DFT results

formula  symmetry  case  theory  remark  result
Ba3Sc2O6  I4/mmm  holes  HSE06 with spin–orbit coupling  -  peak relaxation-time-normalized power factor at 300 K with S at least 100 μV K⁻¹ in absolute value 7.2 ×10¹⁰ W/(m K² s)
KNdPdO3  C2/m  hole-type charge carriers  r2SCAN with spin–orbit coupling  The undoped crystal's own electrons and holes change the coefficient by 10 μV/K or more up to 10¹⁸ per cm³ at 600 K and up to 10²⁰ at 900 K, and the second set's often at heavier doping and lower temperature too. Those values, of which some even have their sign reversed, hang on the gap, and on giving electrons and holes the same relaxation time. r2SCAN usually makes a gap too narrow. In the DFT code and without spin-orbit coupling, HSE06 gives these bands a gap of 2.35 eV  highest power factor normalised by the relaxation time at 300 K 28 ×10¹⁰ W/(m K² s); highest power factor normalised by the relaxation time at 600 K 37 ×10¹⁰ W/(m K² s); highest power factor normalised by the relaxation time at 900 K 41 ×10¹⁰ W/(m K² s)
germanium diselenide  Fdd2  hole-type charge carriers  r2SCAN with spin–orbit coupling  The holes are so heavy that they may hop rather than move in bands, which the calculation assumes  highest power factor normalised by the relaxation time at 300 K 7.3 ×10¹⁰ W/(m K² s); highest power factor normalised by the relaxation time at 600 K 9.4 ×10¹⁰ W/(m K² s); highest power factor normalised by the relaxation time at 900 K 11 ×10¹⁰ W/(m K² s)
CaZrN2  R-3m  hole-type charge carriers  HSE06 with spin–orbit coupling  -  peak relaxation-time-normalized power factor at 600 K with S at least 100 μV K⁻¹ in absolute value 17 ×10¹⁰ W/(m K² s)